| crystal | case | theory | remark | result |
|---|---|---|---|---|
| α-cristobalite SiO2(101) with single silanols (one OH per surface Si) at 4.9 per nm² | reaction O-SiH3* + H2O + H2O → O-SiH2(OH)* + H2 + H2O (co-reactant's ligand exchange; following O-H* + SiH3(NiPr2) → O-SiH3* + HNiPr2; the grafted Si is bonded to one O of the surface), 1.63 nm² slab cell | HSE06-D3(BJ)//r2SCAN+rVV10 | not checked against measurements | pre-reaction co-adsorption energy of both molecules, negative for binding -1.36 eV; reaction energy from separated reactants to separated products -0.94 eV; reaction energy for the lowest-energy site found, between separated reactants and separated products -1.27 eV; reaction energy ΔE, separated reactants → adsorbed products (before desorption) -1.68 eV; ΔE_des for release of both gas-phase products 0.73 eV |
| Si0.5Ge0.5(100)-(2×1) surface, each dimer atom capped by one H | etch step (*Si)SiF3 + HF(g) + H2O(g) → *SiH + H2O(g) + SiF4(g) (HF breaking the last Si-Si back bond, with H2O as the proton's relay; once the site has reacted with 2 HF), starting bonds around one Si of the site, in Å: r(Si–F) = 1.58, 1.59 and 1.59, r(Si–Si) = 2.33, lateral cell area 1.22 nm² | ωB97M-V//r2SCAN+rVV10 | not checked against measurements; one random arrangement of the alloy | E_coads of both molecules before reaction (negative if bound) -0.72 eV; reaction energy from the separated reactants to the separated products -1.50 eV; reaction energy before product desorption, relative to the separated reactants -2.06 eV; energy to desorb both gaseous products 0.56 eV |
| dimer-reconstructed Si(100)-(2×1) surface with each dimer atom capped by one H | etch step (*Ge)2(*GeH)SiF + HF(g) + H2O(g) → (*Ge)2SiF2 + *GeH2 + H2O(g) (HF breaking the Si-Ge dimer bond, with H2O as the proton's relay; Ge in place of three of the site's Si neighbours), lateral cell area of 1.18 nm² | RPBE//r2SCAN+rVV10 | not checked against measurements | E_coads of both molecules before reaction (negative if bound) -0.28 eV; reaction energy from the separated reactants to the separated products -0.83 eV; reaction energy before product desorption, relative to the separated reactants -0.76 eV; energy to desorb the gaseous product -0.07 eV |
| amorphous Si3N4 with 4.3 NH2 and 4.3 NH per nm² | etch step (*N)SiF3 + HF(g) + H2O(g) → *NH + H2O(g) + SiF4(g) (HF breaking the last Si-N back bond, with H2O as the proton's relay; once the site has reacted with 2 HF; the site also has a dative bond to *NH2), at the Si that starts bonded to F at 1.61, F at 1.61, F at 1.63, N at 1.72 and N at 2.15 Å, whose 1.72 Å bond breaks, 1.16 nm² cell | HSE06-D3(BJ)//r2SCAN+rVV10 with a ωB97M-V cluster correction | not checked against measurements; one patch of a glass that a learned potential made; one site of one small amorphous model; the surface is metastable, as it has a lower form | E_coads (both molecules before reaction, negative when bound) -1.04 eV |
| H/Ge(110) at a coverage of one H on every top-layer Ge atom | etch step (*Ge)(*GeH)2GeH + HF(g) + H2O(g) → (*Ge)(*GeH)2GeF + H2(g) + H2O(g) (HF replacing H, with H2O as the proton's relay), periodic slab with a lateral area of 1.36 nm² | HSE06-D3(BJ)//r2SCAN+rVV10 with a CCSD(T) cluster correction | not checked against measurements | E_coads (both molecules before reaction, negative when bound) -0.58 eV; reaction energy from separated reactants to separated products -0.25 eV; energy of the adsorbed products relative to the separated reactants -0.58 eV; ΔE_des for removal of both gas-phase products 0.34 eV |